Au1 Cr1 O4 (space group P-1, #2) was studied in r2SCAN+U, where its shear modulus equals 59 GPa and its Young's modulus equals 152 GPa. Cl1 Sb1 Te1 (space group P3m1, #156) was studied in r²SCAN, where its shear modulus equals 11 GPa and its Young's modulus equals 28 GPa.